Computed values

According to GGA-PBEsol, tetragonal NaCa2SbO [P4/mmm, No. 123] has a formation energy of -1.7 eV/atom.

At the GGA-PBEsol level, KAgF6 [R-3m] (at 4.5 GPa) (remark: without LO-TO splitting) shows a highest zone-center phonon frequency of 636 cm-1.

According to r²SCAN+rVV10+SOC, Sn4F4I3Br [Cm] has a volume of 26 Å³/atom.

At the SOGGA11 level, monoclinic Y2TaNbO8 [P2, No. 3] shows a formation energy of -2.9 eV/atom.

According to GGA-PBEsol, Hf5TiSn2 [I4/mmm] has a bulk modulus of 119 GPa.

According to r²SCAN, orthorhombic LiZrNO [Pmmn, No. 59] has a static dielectric constant of 38.

At the r²SCAN level, cubic NiInGe [F-43m, No. 216] shows a density of states within about 0.2 eV of the Fermi level of 0.361 states/eV per atom, a mean Fermi velocity of 8.682 10⁵ m/s, a Drude plasma energy (mean over directions) of 6.758 eV and a resistivity times mean free path, ρλ (mean over directions) of 10.62 10⁻¹⁶ Ω m².

At the r²SCAN level, orthorhombic TiIr5 [Cmmm, No. 65] shows a formation energy of -0.5 eV/atom.